Within LAK ΔSCF on r2SCAN geometries, the O atom (of those within 4 Å) whose 1s level changes most at an O vacancy (charge +2) in amorphous 4:1:1 indium-gallium-zinc oxide (remark: not checked against measurements; a learned potential made the glass; some sites include a lasting rearrangement of the glass) is found to have a 1-standard-deviation spread of the O 1s XPS chemical shift over 31 sites of 0.42 eV.

Within ωB97M-V//ωB97X-D3(BJ), the protolytic cleavage of a ligand from MoBr4 by HN(CH3)2 yielding Mo(N(CH3)2)Br3 and HBr in the gas phase (remark: this method missed its lab check on transition metals' reaction enthalpies) is found to have a ΔH of reaction at 298 K of 9.5 kJ/mol, a reaction Gibbs energy Δ_rG at 100 °C and 1 bar of 10.6 kJ/mol, a reaction Gibbs energy Δ_rG at 200 °C and 1 bar of 10.7 kJ/mol, a reaction Gibbs energy Δ_rG at 300 °C and 1 bar of 10.7 kJ/mol and a reaction Gibbs energy Δ_rG at 400 °C and 1 bar of 10.5 kJ/mol.

Within HSE06 + transition-state theory with r2SCAN prefactors, interstitial H in amorphous InGaZnO4 (168-atom sample no. 7) (remark: a learned potential made the glass; the activation energy is too high, to judge by measurements) is found to have an Arrhenius E_a of defect diffusivity D, charge +1, 100–400 °C of 1.03 eV and a lg(D_0 / cm² s⁻¹), charge state +1, Arrhenius fit over 100–400 °C of -2.2.

Within r2SCAN on HSE06 geometries, Os_Ga in monoclinic Ga2O3 (charge +1, spin 1, on the Ga site with 6 O at a mean 2.00 Å, about Cs symmetry, nucleus: O with 2 Ga at 1.88 Å and 1 Os at 1.96 Å, 1.96 Å from the atom with the most spin) (remark: in a test radical the isotropic part was over 25% off the all-electron value) is found to have a ¹⁷O hyperfine coupling (A_xx + A_yy + A_zz)/3 of -10.2 MHz and a ¹⁷O dipolar hyperfine coupling T (A∥ = a_iso + 2T) of -6.45 MHz.

A recoiling Sb atom in AlSb (F-43m) (bonded to 4 Al, 144-atom cell at 0 K, kicked about 3° off [111], 68° from pointing at a bonded neighbour, on a line that passes 2.3 Å from the Al atom 4.6 Å ahead) was studied in r2SCAN molecular dynamics, where its peak displacement of the struck atom (6.91 eV recoil) equals 2.35 Å, its peak displacement of the struck atom (8.29 eV recoil) equals 2.62 Å, its peak displacement of the struck atom (9.95 eV recoil) equals 2.96 Å, its peak displacement of the struck atom (11.9 eV recoil) equals 3.60 Å, its peak displacement of the struck atom (13.1 eV recoil) equals 5.56 Å and its peak displacement of the struck atom (14.3 eV recoil) equals 5.89 Å.

Within HSE06-D3(BJ)//r2SCAN+rVV10, the reaction O-AlMe2* + Me2NNH2 → O-AlMe(NHNMe2)* + CH4 (co-reactant's ligand exchange; following O-H* + AlMe3 → O-AlMe2* + CH4; the grafted Al is bonded to one O and one OH of the surface) on α-cristobalite SiO2(101) with a single-silanol density of 4.9 nm⁻² (slab area 1.63 nm² per cell) (remark: not checked against measurements; includes a rearrangement of the surface) is found to have an adsorption energy E_ads of the reactant (negative = exothermic) of -1.21 eV.

Within harmonic transition-state theory on optB88-vdW//rev-vdW-DF2, the reaction Mo(C6H6)2* → Mo(cyclo[CCHCHCHCHCH])(C6H6)* + H* on Si-terminated tetragonal MoSi2(112) precovered with 1.2 C6H6 per nm² (cell cross-section 1.65 nm^2) (remark: the same calculation in rev-vdW-DF2 missed its lab check on clean surfaces' barriers; may be too fast, as any rise to the separated fragments isn't counted) is found to have a log10(reaction probability per collision from the gas) at 300 °C, site blocking by the layer ignored of -4.6.

C on O's site next to Y on Hf's site in monoclinic HfO2 (P21/c) (charge 0, spin 1/2, on the O site with 3 Hf at a mean 2.08 Å, about C1 symmetry, nucleus: O with 1 C at 1.47 Å and 3 Hf at 2.22 Å, 1.47 Å from the atom with the most spin) was studied in HSE06, where its ¹⁷O hyperfine coupling (A_xx + A_yy + A_zz)/3 equals -9.29 MHz, its ¹⁷O dipolar hyperfine coupling T (A∥ = a_iso + 2T) equals -11.1 MHz, its nuclear quadrupole coupling constant of ¹⁷O equals -7.43 MHz, its EFG asymmetry parameter η equals 0.40, its site spin magnetisation (Voronoi-cell integration) equals 0.067 electrons and its spin-up minus spin-down s occupation in the atom's PAW sphere equals 0.001 electrons.

Within PBEsol ΔSCF on HSE06 geometries, a Si atom (bonded to 4 O at 1.59 to 1.71 Å; 2.3 Å from the defect's centre; 1.5 Å into the amorphous SiO2 from the interface) at interstitial H (charge +1; 3.3 Å into the amorphous SiO2 from the interface) in a stack of interface model of monoclinic HfO2(001) on a-SiO2 (remark: atoms' shifts narrowly missed their lab check; one small model of the interface; the frozen core made Si's shifts 12% too large in test molecules) is found to have a Si 2p chemical shift relative to the same atom in the absence of the defect of 1.33 eV, an initial-state component of the Si 2p CLS vs. the same atom in the defect-free cell of 1.35 eV and a Si 2p ΔBE, final-state part (with defect minus without, same atom) of -0.02 eV.

Within LAK on r2SCAN geometries, an O atom (bonded to 2 In and 1 Ga; 3.56 Å from the defect) at an O vacancy holding two H (charge +2; as one H on metal and a hydroxyl; the missing O was bonded to 2 In and 1 Ga; nearest metals In at 2.0 Å, In at 2.1 Å, Ga at 2.8 Å, Ga at 3.0 Å and Ga at 3.4 Å) in amorphous 3:2:1 indium-gallium-zinc oxide (remark: such values missed their lab check; a learned potential made the glass) is found to have a ¹⁷O quadrupole coupling C_Q (eQV_zz/h) of -3.66 MHz.

Zn_Hf near the a-HfO2/a-InGa3Zn2O8 interface (layer: amorphous HfO2, distance from interface 1: 1.0 Å, bonded atoms: 5 O) was studied in TASK (remark: one site in one model; involves a charge at which the stack's own anions bond to each other; not converged with the cell's size; the same calculation in HSE06 missed its lab check), where its effective correlation energy U (negative for negative-U behavior), charge state -1 equals -0.89 eV.

the oxidation of the Si–H bond of SiF3-H in aqueous H2O2/NH3 solution (3 additional explicit water molecules, 1 M preassociated etchant, stepwise oxidation) was studied in DLPNO-CCSD(T)/CBS//B3LYP-D4 plus ωB97M-V/SMD solvation (remark: this method missed its lab check; the change with temperature is unreliable), where its log₁₀(k_TST/s⁻¹) per bond (80 °C, [preassociated etchant] = 1 M) equals 1.1.

Within ωB97X-D3(BJ), gaseous La(NEtMe)2(OH)⁺ (doublet, cation of: bis(ethylmethylamido)(hydroxo)lanthanum) is found to have a ZPE correction of 6.302 eV.

an N vacancy complexed with added hydrogen near the interface of a Si3N4 film with its Si(001) substrate (0.3 Å from interface 1 on the amorphous Si3N4 side) was studied in HISS (remark: one site in one model; the defect moves or rebonds away from this site; the passivant doesn't stay bonded at the defect; includes a wider rearrangement of the stack; not checked against measurements), where its energy of passivation with H2 molecules as the source or sink of atoms (E_F midway between the Si VBM and CBM, negative if exothermic) equals 0.41 eV.

a single Os adatom on Fe(100) was studied in RPBE, where its shortest distance to an Fe atom at the most stable adsorption site equals 2.43 Å, its adsorption height at the most stable site, measured from the clean surface's topmost atom equals 1.42 Å, its Bader charge at the lowest-energy site equals -0.73 e and its abs(μ_spin) on the adatom (Hirshfeld, lowest site) equals 1.25 μ_B.

Mo_Si at a 90° Si-core Shockley partial on the (0001) basal plane of SiC (P63mc, No. 186) (4H polytype, Burgers vector 1/3⟨1-100⟩, line along ⟨11-20⟩, glide plane (0001), core structure: glide set, with the single-period reconstruction, one defect per 12.3 Å of line) was studied in r2SCAN, where its distance between Mo and its closest neighboring atom at the core, charge 0 equals 2.00 Å, its Löwdin charge on Mo at the dislocation core in charge state 0 equals 0.80 e, its Hirshfeld moment on the Mo atom at the dislocation core (q = 0) equals 1.40 μ_B, its core-centre distance of the minimum-energy site, charge 0 equals 1.2 Å and its Voronoi excess volume, before segregation, of its most favourable core site at charge 0 equals 10.5 %.

Within harmonic transition-state theory on RPBE//rev-vdW-DF2, the conversion of one adsorbed N2H4 to 2 adsorbed NH2 species on the ruthenium (10-15) surface precovered by NH at an areal density of 8.9 per nm² (cell cross-section 1.35 nm^2) (remark: the layer rearranges into a higher form than its reference, and a lower one may exist) is found to have a decadic logarithm of the forward rate coefficient in s⁻¹ at 200 °C of 3.0, a decadic logarithm of the forward rate coefficient in s⁻¹ at 300 °C of 4.7, a decadic logarithm of the forward rate coefficient in s⁻¹ at 400 °C of 6.0 and a common logarithm of the rate constant of the back reaction in s⁻¹ per site, at 300 °C and unit coverages of -14.2.

Within LAK on r2SCAN geometries, a Zn atom (bonded to 4 O; 2.53 Å from the defect) at an O vacancy holding two H (charge +2; as one H on metal and a hydroxyl; the missing O was bonded to 2 In, 1 Ga and 1 Zn; nearest metals In at 2.2 Å, Zn at 2.2 Å, In at 2.3 Å, Ga at 2.3 Å and In at 3.4 Å) in amorphous 5:1:3 indium-gallium-zinc oxide (remark: such values missed their lab check; a learned potential made the glass) is found to have a C_Q(⁶⁷Zn) of 25.4 MHz.

Zn_i in ordered AlSb0.125As0.875 (F-43m, No. 216) (ordered alloy, under the most favorable growth conditions for the defect, Δμ_Zn = 0 eV relative to the elemental phase) was studied in r2SCAN with HSE06 band edges (remark: a lower state may be missing; not checked against measurements), where its defect formation energy at the valence band maximum (q = +2) equals 0.28 eV and its defect formation energy at the valence band maximum (q = 0) equals 2.31 eV.

a substrate-free ZrO2 film 6 cation layers thick, cut parallel to the (-111) plane of the monoclinic P21/c crystal (with 2 H2O taken up on each face, doped with 2 N for O and 1 O vacancy per 44 Å² cell, dopants in the middle layers) was studied in r2SCAN+rVV10 (remark: not checked against measurements; sensitive to the arrangement of H), where its abs. change in face-to-face E_vac offset (doped vs. undoped) equals 0.23 eV.

Within RPBE on rescaled r2SCAN geometries, an added carbon atom in amorphous W2N (single cell, lowest-energy configuration, local environment W (2.11, 2.14, 2.15, 2.21, 2.21, 2.21 Å), no ZPE) (remark: not checked against measurements; the glass itself settled at a site, which makes this unsure; a most stable site has a host atom moved to another place, and a lower one may have been missed; a learned potential made the glass) is found to have a ΔE_sol per atom at the most stable site, referenced to diamond of -0.84 eV.

O diffusion along the Σ13 (510)[001] symmetric tilt grain boundary in fcc Cu was studied in PBEsol (remark: the same calculation in r2SCAN missed its lab check), where its interstitial O E_m ∥ [001] equals 0.33 eV and its interstitial O E_m ∥ [1-50] equals 1.44 eV.

the reaction SiCl3OC(CH3)(CHC(CH3)(O))* → SiCl2OC(CH3)(CHC(CH3)(O))* + Cl* on Co/Si-terminated CoSi2(110) was studied in harmonic transition-state theory on optB88-vdW//rev-vdW-DF2 (remark: the same calculation in rev-vdW-DF2 missed its lab check on barriers; a lower, chelated state may have been missed; DFT didn't follow the whole path), where its decadic logarithm of the forward rate coefficient in s⁻¹ at 200 °C equals 6.6, its decadic logarithm of the forward rate coefficient in s⁻¹ at 300 °C equals 7.6 and its decadic logarithm of the forward rate coefficient in s⁻¹ at 400 °C equals 8.3.

The band of the antisymmetric C-H stretch of CH3 bonded to N (the 3rd highest in wavenumber of 3 such; one mode per cell) at the reacting site after the step SiMe3(NMe2) → SiMe3* + NMe2* on pristine β-Si3N4(0001) (supercell cross-section 1.5 nm²) was studied in r2SCAN+rVV10 (remark: such values missed their lab check in r2SCAN+rVV10; the product may have lower forms), where its harmonic frequency equals 3031 cm⁻¹, its anharmonic wavenumber estimated from a Morse potential equals 2897 cm⁻¹ and its harmonic frequency of the deuterated isotopologue (D replacing H) equals 2243 cm⁻¹.

an added carbon atom in amorphous Ta50C25N25 (mean across models, saddle point controlling the easiest unbounded migration path) was studied in r2SCAN (remark: a learned potential made the glass), where its distance from C to the nearest host atom equals 1.58 Å and its coordination number of C equals 4.3.

Within rev-vdW-DF2, the band of the wag of NH2 bonded to two Ir (the higher in wavenumber of 2 such; one mode per cell) at the reacting site after the step N2H4 → NH2* + NH2* (N2H4 dissociates at its N-N bond) on adsorbate-free Ir(111) (supercell cross-section 1.0 nm²) (remark: such values missed their lab check in r2SCAN+rVV10; the product may have lower forms) is found to have a harmonic frequency of 841 cm⁻¹.

Within rev-vdW-DF2, the reaction Al(CH3CH(CH2)CH3)3* → Al(CH3CH(CH2)CH3)2* + CH3CH(CH2)CH3* on Al-terminated θ-CuAl2(001) precovered with 1.6 Me-amd per nm² (1.83 nm² cell, Me-amd: N,N'-dimethylacetamidinate) is found to have a r(Al···C) of the scissile bond in the transition structure of 2.63 Å, a transition-state imaginary-mode wavenumber with immobile slab atoms, sign dropped of 86 cm⁻¹, a net charge on the adsorbate at the saddle point (Bader partitioning) of -0.55 e and a zero-point energy contribution to the forward activation barrier of 0.00 eV.

Within r2SCAN, a Zn atom (bonded to 4 O; 3.71 Å from the defect) at interstitial H (charge +1; as a hydroxyl; nearest metals In at 2.6 Å, In at 2.7 Å, In at 2.7 Å, In at 2.8 Å and In at 2.9 Å) in amorphous In-Zn oxide (In:Zn = 1:1) (remark: not checked against measurements; a learned potential made the glass; without the cell's charged background, about 0.2 eV higher per unit of positive charge; with the core hole its sign may differ) is found to have a Zn 1s binding energy shift in the initial-state approximation, relative to the Zn mean in the pristine film of 0.27 eV and a Zn 1s binding energy shift without final-state effects, relative to the same atom in the absence of the defect of 0.07 eV.

Within r2SCAN, an O atom (bonded to 1 Ga and 2 Zn; 3.16 Å from the defect) at an O vacancy holding one H (charge +1; as H on metal; the missing O was bonded to 1 Ga and 3 Zn; nearest metals Zn at 1.8 Å, Zn at 1.8 Å, Zn at 2.2 Å, Ga at 2.7 Å and Zn at 3.3 Å) in amorphous 1:1:2 indium-gallium-zinc oxide (remark: such values missed their lab check; a learned potential made the glass) is found to have a ¹⁷O quadrupole coupling C_Q (eQV_zz/h) of 5.39 MHz and an EFG asymmetry parameter η of 0.13.

W_i in amorphous HfAl2O5 (defect charge +5, energetically preferred site of each cell, arithmetic mean over cells) was studied in r2SCAN (remark: a learned potential made the glass), where its Bader charge of W equals 2.73 e and its total magnetic moment equals 1 μ_B.

Within r2SCAN, diffusion of the interstitial F in bulk tetragonal WSi2 (remark: this method missed its lab check) is found to have a migration energy barrier of 0.32 eV.

Within optB88-vdW//rev-vdW-DF2, SiHI2 adsorbed on Si-terminated TaSi2(10-12) with 11.8 × 10¹⁴ atoms/cm² of predeposited Si (cell cross-section 1.53 nm^2) (remark: the same calculation in rev-vdW-DF2 missed its lab check on clean surfaces; an adsorbed state may be short-lived) is found to have a ΔΔE_ads vs. clean surface (positive = weaker binding) of -0.10 eV.